DFT results

DFT (r2SCAN) predicts that Sr2CuO2Br in R-3m has an elastic constant C11 of 86.3 GPa, an elastic constant C12 of 42.7 GPa, an elastic constant C13 of 33.5 GPa, an elastic constant C33 of 86.2 GPa, an elastic constant C44 of 17.3 GPa and an elastic constant C14 of 5.1 GPa. DFT (r2SCAN) gives Zr5Ni in P4/mmm an elastic constant C11 of 175 GPa, an elastic constant C12 of 56.2 GPa, an elastic constant C13 of 85.8 GPa, an elastic constant C33 of 127 GPa, an elastic constant C44 of 50.2 GPa and an elastic constant C66 of 26.9 GPa. DFT (r2SCAN) gives Na3In(PO4)2 in C2/m, monoclinic an elastic constant C46 of 9.9 GPa. r2SCAN+rVV10 gives Zr2NbSe6 in C2/m an elastic constant C44 of 29.1 GPa, an elastic constant C55 of 32.7 GPa, an elastic constant C66 of 22.0 GPa, an elastic constant C15 of 13.0 GPa, an elastic constant C25 of 6.9 GPa and an elastic constant C35 of 26.0 GPa. DFT (r2SCAN) predicts that LuNi4Au in F-43m has an elastic constant C11 of 265 GPa, an elastic constant C12 of 123 GPa and an elastic constant C44 of 85.2 GPa. r2SCAN+U predicts that CoTa2O6 in P42/mnm has an elastic constant C11 of 264 GPa, an elastic constant C12 of 178 GPa, an elastic constant C13 of 151 GPa, an elastic constant C33 of 387 GPa, an elastic constant C44 of 83.7 GPa and an elastic constant C66 of 193 GPa. r2SCAN+rVV10 predicts that Ba8AgAu3 in R-3m, rhombohedral has an elastic constant C11 of 23.5 GPa, an elastic constant C12 of 10.0 GPa, an elastic constant C13 of 8.2 GPa, an elastic constant C33 of 15.5 GPa, an elastic constant C44 of 4.9 GPa and an elastic constant C14 of 1.2 GPa. DFT (r2SCAN) gives LaYAu3 in Cmcm, orthorhombic an elastic constant C44 of 17.2 GPa, an elastic constant C55 of 30.4 GPa and an elastic constant C66 of 12.2 GPa. r2SCAN+U gives ZnNi2AsO6 in P1, triclinic an elastic constant C44 of 61.8 GPa, an elastic constant C55 of 50.0 GPa, an elastic constant C66 of 97.4 GPa, an elastic constant C14 of 8.8 GPa, an elastic constant C15 of 1.7 GPa and an elastic constant C16 of -8.8 GPa. r2SCAN+rVV10 predicts that Y6As2PTe3 in C2/m, monoclinic has an elastic constant C11 of 169 GPa, an elastic constant C12 of 24.7 GPa, an elastic constant C13 of 32.5 GPa, an elastic constant C22 of 139 GPa, an elastic constant C23 of 64.7 GPa and an elastic constant C33 of 130 GPa. r2SCAN+U predicts that Ba3ZnMo2O9 in C2, monoclinic has an elastic constant C11 of 242 GPa, an elastic constant C12 of 94.9 GPa, an elastic constant C13 of 82.7 GPa, an elastic constant C22 of 239 GPa, an elastic constant C23 of 80.7 GPa and an elastic constant C33 of 251 GPa. DFT (r2SCAN) predicts that Mg12RuZn6 in R-3, rhombohedral has an elastic constant C11 of 106 GPa, an elastic constant C12 of 40.0 GPa, an elastic constant C13 of 24.5 GPa, an elastic constant C33 of 94.3 GPa, an elastic constant C44 of 20.3 GPa and an elastic constant C14 of 3.3 GPa. DFT (r2SCAN) predicts that W4Al11 in P-1 has an elastic constant C44 of 58.8 GPa, an elastic constant C55 of 98.0 GPa, an elastic constant C66 of 77.1 GPa, an elastic constant C14 of -7.9 GPa, an elastic constant C15 of -13.5 GPa and an elastic constant C16 of -17.6 GPa. r2SCAN+rVV10 predicts that C7H9ClN4O4S in P-1, triclinic has an elastic constant C24 of 5.3 GPa, an elastic constant C25 of -2.8 GPa, an elastic constant C26 of 1.6 GPa, an elastic constant C34 of 3.6 GPa, an elastic constant C35 of -5.0 GPa and an elastic constant C36 of -1.2 GPa. DFT (r2SCAN) gives SrMg3Zn in P21/m, monoclinic (remark: elastically unstable) an elastic constant C46 of -6.1 GPa. DFT (r2SCAN) gives NdHo3S6 in P21/m, monoclinic an elastic constant C11 of 132 GPa, an elastic constant C12 of 39.1 GPa, an elastic constant C13 of 57.9 GPa, an elastic constant C22 of 138 GPa, an elastic constant C23 of 52.9 GPa and an elastic constant C33 of 143 GPa.